fluorinated monoclinic HfO2(-111) with 18.3 × 10¹⁴ F atoms/cm², one impact of a neutral 50 eV Xe atom, normal incidence, impact parameters 1.14 Å to F (1.0 Å above the surface) and 1.30 Å to Hf (0.5 Å below), slab at 0 K, depth measured from the topmost host atom, positive inward | r2SCAN molecular dynamics (remark: one trajectory, not a mean) | depth of the projectile at t = 1.3 fs: -4.37 angstrom | depth of the projectile at t = 8.9 fs: -3.72 angstrom | depth of the projectile at t = 16.5 fs: -3.07 angstrom | depth of the projectile at t = 24.3 fs: -2.42 angstrom | depth of the projectile at t = 32.6 fs: -1.78 angstrom | depth of the projectile at t = 41.6 fs: -1.15 angstrom
interstitial H near the interface of amorphous SiO2 on β-Ga2O3(010), 0.6 Å into the amorphous SiO2 from interface 2, bonded to 1 O at charge +1, bonded to 1 Ga at charge -1 | DFT-HSE06 (remark: one site in one model; this method missed its lab check) | a_iso (17O, atom with the most spin, q = 0): -107.6 MHz
alpha-cristobalite SiO2 (101) surface carrying 4.9 × 10¹⁴ single silanols/cm², band of the O-H stretch of OH bonded to Hf (the 2nd highest in wavenumber of 3 such; one mode per cell) at the reacting site before the step Hf-O-H* + TiCl4 → Hf-O-TiCl3* + HCl (earlier: HfCl4 binds at O-H and loses Cl as HCl, then H2O replaces the grafted group's Cl with OH, releasing HCl (three times)), lateral cell size 1.6 nm² | DFT-PBEsol (remark: not checked against measurements) | IIR per cell (E ⊥ surface): 0.8 km/mol
HfO2/SiO2 on Si(001), O atom (bonded to 1 Si at 1.66 Å and 2 Hf at 2.14 to 2.44 Å; 1.7 Å from the defect's centre; 0.4 Å into the amorphous HfO2 from the SiO2/HfO2 interface nearest the channel's upper face) at an O vacancy (charge 0; 0.1 Å into the amorphous HfO2 from the SiO2/HfO2 interface nearest the channel's upper face) in a stack | DFT-HSE06 (remark: one small model of the interface; includes a wider rearrangement of the stack; atoms move off their sites) | ground-state IAO charge of O: -0.89 e
amorphous In-Ga oxide (In:Ga = 3:1), O atom (bonded to 4 In; 3.28 Å from the defect) at an O vacancy holding one H (charge +1; as H on metal; the missing O was bonded to 4 In; nearest metals In at 2.2 Å, In at 2.3 Å, In at 2.3 Å, In at 2.4 Å and In at 3.6 Å) | LAK on r2SCAN geometries (remark: such values missed their lab check; a learned potential made the glass) | ¹⁷O NMR quadrupolar coupling parameter C_Q: -2.63 MHz
amorphous In-Ga mixed oxide with a molar In-to-Ga ratio of 1:5, Ga atom (bonded to 5 O; to 4 O without the defect; 3.85 Å from the defect) at an O vacancy (charge +2; the missing O was bonded to 2 In and 2 Ga; nearest metals Ga at 1.7 Å, Ga at 2.2 Å, In at 2.5 Å, In at 2.9 Å and Ga at 3.1 Å) | DFT-r2SCAN (remark: not checked against measurements; a learned potential made the glass; includes a lasting rearrangement of the glass; without the cell's charged background, about 0.2 eV higher per unit of positive charge; with the core hole its sign may differ) | initial-state chemical shift of the Ga 1s binding energy from its mean in the defect-free film: -0.16 eV | ΔEB(Ga 1s, initial state) with respect to the same site in the defect-free cell: -0.04 eV
In-Ga-Zn oxide (amorphous, 5:1:3 metal atomic ratio), Ga atom (bonded to 5 O; 3.53 Å from the defect) at an O vacancy holding one H (charge +1; as H on metal; the missing O was bonded to 2 In and 2 Zn; nearest metals In at 1.9 Å, Zn at 2.0 Å, Zn at 2.4 Å, In at 2.6 Å and Ga at 3.5 Å) | HSE06 on r2SCAN geometries (remark: such values missed their lab check; a learned potential made the glass; the sign means little, as η is near 1) | ⁷¹Ga quadrupole coupling constant (C_Q): -12.4 MHz
In-Ga-Zn oxide (amorphous, 3:2:1 metal atomic ratio), In atom (neighbours O at 2.13, 2.15, 2.16, 2.20 and 2.22 Å; H at 1.88 Å; nearest metal Ga at 3.08 Å; 1.88 Å from the defect) at an O vacancy holding two H (charge +2; as one H on metal and a hydroxyl; the missing O was bonded to 2 In and 1 Ga; nearest metals In at 2.0 Å, In at 2.1 Å, Ga at 2.8 Å, Ga at 3.0 Å and Ga at 3.4 Å) | HSE06 on r2SCAN geometries (remark: such values missed their lab check, which had only other elements; a learned potential made the glass; the sign means little, as η is near 1) | C_Q (e²qQ/h) of ¹¹⁵In: 118 MHz | quadrupole asymmetry parameter η: 0.95
Si-H bond oxidation of Si(OH)3-H by H2O2/HF in water, 3 more H2O in the explicit shell, preassociated etchant at 1 mol/L, alternative to the lowest route, oxidation via several elementary steps | LC-ωPBE-D3(BJ)/SMD//B3LYP-D4 (remark: this method missed its lab check; a structure keeps a stray imaginary mode) | ΔG‡(25 °C, largest rise from reactants or any earlier minimum): 138.5 kJ/mol
protonolysis reaction W(NH2)Cl5(g) + NH3(g) → W(NH2)2Cl4(g) + HCl(g) | ωB97X-D3(BJ) | bond length r(W–Cl) (reactant 1, reacting bond): 2.30 angstrom | Mayer bond order of the reacting W-Cl bond in the first reactant: 1.11 | Hirshfeld charge of W in the first reactant: 0.59 e | H–N bond length (reacting bond, second reactant): 1.01 angstrom | MBO(H–N) for the reacting bond in the second reactant: 1.00
amorphous InGaZnO4 with an amorphous SiO2 overlayer (model #2), O atom (bonded to 1 H at 0.97 Å, 1 Ga at 1.83 Å and 1 In at 2.23 Å; bonded to the added H; 2.0 Å into the amorphous InGaZnO4 from the interface) at an O vacancy with added H (charge +3; 2.4 Å into the amorphous InGaZnO4 from the interface) in a stack | DFT-HSE06 (remark: one small model of the interface; includes a wider rearrangement of the stack; an unsure alignment; atoms move off their sites; the passivant doesn't stay bonded at the defect) | ground-state IAO charge of O: -0.76 e
In-Ga-Zn oxide (amorphous, 2:3:1 metal atomic ratio), 12 Zn atoms, melt-quench model no. 8, without defects | DFT-r2SCAN (remark: not checked against measurements; a learned potential made the glass) | width (standard deviation) of the distribution of initial-state 1s shifts over zinc atoms: 0.32 eV | min. Zn 1s ΔEB (initial state, vs. mean): -0.54 eV | ΔBE_max(Zn 1s) (initial-state approximation, referenced to the site average): 0.60 eV
B1 magnesium monoxide, complex formed by B replacing Mg and Li replacing Mg, most stable geometry for each charge state | DD-r2SCAN (remark: not checked against measurements) | ε(0/-) − Ev: 7.45 eV | ∂(ε(0/-1) − E_VBM)/∂P: 4 meV/GPa | pressure derivative of the (0/-1) level depth below the conduction-band minimum: 61 meV/GPa
nitrogen vacancy with an added hydrogen atom near the interface of Si3N4 deposited on the polar faces of GaN, d = 3.9 Å into GaN, interface 1: Ga-polar GaN(0001)/Si3N4 | HISS (remark: one site in one model; a metastable level in HSE06; the passivant doesn't stay bonded at the defect; the same calculation in HSE06 missed its lab check) | +2/+1 CTL relative to the GaN VBM: 2.83 eV
ZnTe (F-43m), Nb on Zn's site | r2SCAN+rVV10 | nearest-neighbor Nb-Te distance (charge state +1): 2.74 angstrom | displacement of Nb from the lattice site in charge state +1: 0.10 angstrom | nearest-neighbor Nb-Te distance (charge state 0): 2.75 angstrom | displacement of Nb from the lattice site in charge state 0: 0.18 angstrom | nearest-neighbor Nb-Te distance (charge state -1): 2.76 angstrom | displacement of Nb from the lattice site in charge state -1: 0.24 angstrom
alpha-aluminum(III) oxide (R-3c), complex formed by C replacing O and Cu in an interstitial position, charge +1, spin 1, about C1 symmetry, nucleus: O with 4 Al at 1.92 to 2.07 Å and 1 Cu at 2.10 Å, 2.8 Å from the atom with the most spin | r2SCAN on HSE06 geometries | electric quadrupole interaction constant eQV_zz/h of O-17: 1.72 MHz | Voronoi atomic spin population ρ: 0.056 electrons
In-Ga-Zn oxide (amorphous, 2:1:3 metal atomic ratio), O atom (bonded to 1 In, 1 Ga and 1 Zn; 3.85 Å from the defect) at interstitial H (charge +1; as a hydroxyl; nearest metals Ga at 2.2 Å, Zn at 2.4 Å, Zn at 2.6 Å, Ga at 2.9 Å and In at 2.9 Å) | DFT-r2SCAN (remark: not checked against measurements; a learned potential made the glass; without the cell's charged background, about 0.2 eV higher per unit of positive charge; with the core hole its sign may differ) | initial-state chemical shift of the O 1s binding energy from its mean in the defect-free film: 0.16 eV | ΔEB(O 1s, initial state) with respect to the same site in the defect-free cell: 0.18 eV
amorphous Ga-Zn mixed oxide with a molar Ga-to-Zn ratio of 1:1, Ga atom (bonded to 4 O; 3.00 Å from the defect) at interstitial H (charge -1; as a hydroxyl; nearest metals Ga at 2.3 Å, Zn at 2.4 Å, Zn at 2.6 Å, Zn at 2.7 Å and Zn at 2.9 Å) | DFT-r2SCAN (remark: such values missed their lab check; a learned potential made the glass; metals trap two of the electrons) | ⁷¹Ga quadrupole coupling constant (C_Q): -19.0 MHz | quadrupole asymmetry parameter η: 0.63
H-terminated Ge(111) with one H per top-layer Ge atom, reaction Ge-H* + WF6 → Ge-WF5* + HF (ligand exchange on a hydrogen-ended surface), 1.25 nm² slab cell | rev-vdW-DF2//r2SCAN+rVV10 (remark: not checked against measurements) | activation energy from the adsorbed state: 1.64 eV | saddle-point energy relative to the separated reactants: 1.39 eV | energy barrier of the reverse surface reaction, from adsorbed products: 0.55 eV | overall kinetic barrier for reaction and desorption (largest cumulative climb between any state and a later one): 1.64 eV
Si–Ge bond cleavage in SiH2(GeH3)-GeH3 (a cluster model of SiGe) by HF2⁻ in aqueous solution, microsolvated by 4 extra waters, 1 mol/L etchant, associative route | LC-ωPBE-D3(BJ)/SMD//B3LYP-D4 (remark: this method missed its lab check) | reactant-complex free energy at 25 °C, referenced to the free reactants: 24.1 kJ/mol | free energy of TS1 with respect to the isolated reactants at 25 °C (Si–F formation with 2 H transfers): 69.1 kJ/mol | ΔG of the first intermediate (adduct) vs. separated reactants at 25 °C: 58.0 kJ/mol | Gibbs free energy of the second intermediate (bond cleaved, new group on the central atom) relative to the separated reactants at 25 °C: 98.2 kJ/mol | G(TS3) − G(separated reactants) at 25 °C for forming the Si–F bond with 2 H transfers: 104.8 kJ/mol | ΔG(INT3) vs. separated reactants (bond broken, new group on the center, 25 °C): 87.1 kJ/mol
bare, unpassivated (-111) surface of the monoclinic polymorph of ZrO2, surface Zr atom (bonded to 6 O, and to N of the adsorbate; 1.1 Å below the adsorbate-free surface's top heavy atom; one of 4 alike) beside the adsorbed product of the step Hf(NMe2)3* → Hf(NMe2)2* + NMe2* (earlier: Hf(NMe2)4 dissociates at its bond to NMe2), at a coverage of 0.75/nm² | r2SCAN on r2SCAN+rVV10 geometries (remark: the product may have lower forms) | ground-state partial charge on Zr from Bader analysis: 2.61 e | final-state Bader charge of Zr, including the core-hole charge: 2.62 e | max–min spread in initial-state Zr 3d5/2 chemical shifts among like atoms: 0.33 eV
amorphous In-Ga mixed oxide with a molar In-to-Ga ratio of 1:2, Ga atom (with a share of the trapped electrons; neighbours O at 1.87, 1.89 and 1.91 Å; nearest metal In at 2.67 Å; 1.78 Å from the defect) at an O vacancy (charge 0; the missing O was bonded to 1 In and 2 Ga; nearest metals In at 1.7 Å, Ga at 1.8 Å, Ga at 2.8 Å, Ga at 3.1 Å and In at 3.3 Å) | LAK on r2SCAN geometries (remark: such values missed their lab check; a learned potential made the glass; includes a lasting rearrangement of the glass) | ⁷¹Ga quadrupole coupling constant (C_Q): -17.6 MHz | quadrupole asymmetry parameter η: 0.79
regular As-As bond with added NH near the interface of Al2O3 on As-terminated GaAs(001), 1.0 Å into the GaAs from its upper (001) interface with Al2O3, arsenic-terminated (interface 1) | DFT-HSE06 (remark: one site in one model; the defect moves or rebonds away from this site; this method missed its lab check) | a_iso (75As, atom with the most spin, q = +1): 90.7 MHz
hydroxylated rutile SnO2(110), with 4.7 terminal OH and 4.7 bridging OH per nm², ordered monolayer of the silanetriol C8H20O3Si (O-H* + R-Si(OH)3 → O-Si(OH)2R* + H2O, R = octyl), surface density 3.11 molecules per nm², 2 in each cell | r2SCAN+rVV10 on rev-vdW-DF2 geometries (remark: not checked against measurements; sensitive to the slab's thickness; the silanes aren't cross-linked) | monolayer formation energy per molecule from the uncoated substrate and the vapor (negative values favorable): -1.11 eV